DFT results

| Formula | Symmetry | Method | per-atom electron population of the occupied Ir(5d) states | Iridium 5d band centre (filled states only, valence band top at zero) [eV] | per-atom electron population of the occupied O(2p) states | Oxygen 2p band centre (filled states only, valence band top at zero) [eV] |
|---|---|---|---|---|---|---|
| MnGaIrO6 | C2/c, #15 | r²SCAN+U | 6.1 | -4.83 | 4.9 | -3.70 |